DFT results

r2SCAN+DMFT at 600 K with a fixed double counting, paramagnetic, with an assumed rate for phonons gives Tb2Fe17C [C2/m] a ρ_DMFT(600 K) of 100 micro-ohm cm. HSE06 hybrid DFT gives KAg3Sn4Si6As12 [R3m] a computed band gap of 0.5 eV. r2SCAN meta-GGA gives the (112) surface of LuZrHgIn5 [P4/mmm] an E_vac − EF of 4.1 eV. r2SCAN+rVV10 predicts that Li15Mg9Pd11AgSn12 [P3m1] has a modulus of elasticity in tension of 103 GPa. r2SCAN+rVV10 predicts that TlLaGa4I8 [I-4] has a pressure dependence of the mean index of refraction d⟨n⟩/dP of 124.46 10⁻³ per GPa, a stress-optical constant C_max of 98.1 per TPa, a maximum acousto-optic figure of merit M2 for longitudinal waves of 835.17 10⁻¹⁵ s³/kg and a maximum n⁷p²/(ρv) for Brillouin scattering of 5823 10⁻⁹ m² s/kg. Meep, on r2SCAN+rVV10 with the gap of HSE06 predicts that lead hafnium oxide (PbHfO3) [R3c] has a wire-grid polarizer extinction ratio at 193 nm of 33.9 dB and a 193 nm transmittance as a wire-grid polarizer of 18 %. linear response in r2SCAN gives Y2Zr2N3 [C2/m] a λep of 0.39. r2SCAN meta-GGA predicts that the MgGa2SiN4(110) surface [Pmn21] has a surface energy of 1.8 J m⁻².